PET-OMat-S (machine-learned potential) run on Ni2RuW (space group P4/mmm, No. 123) finished: elastic stiffness constant C44 = 149.2 GPa, Poisson's ratio (Voigt–Reuss–Hill average) = 0.309, polycrystalline P-wave velocity = 5.477 km/s, aggregate shear-wave velocity V_S = 2.878 km/s, θ_D from elastic constants = 409.9 K
r²SCAN+rVV10 run on Zr3HfO8 (space group I-42m, No. 121) finished: formation energy = -3.80 eV per atom
HSE06 run on SnRh3 (space group I4/mmm, No. 139) (remark: doubtful: it includes the strain energy of another functional's geometry) finished: formation energy = -0.41 eV per atom
PBEsol run on Ta3HfP4 (space group Pm-3m, No. 221) finished: volume = 16.1 A^3/atom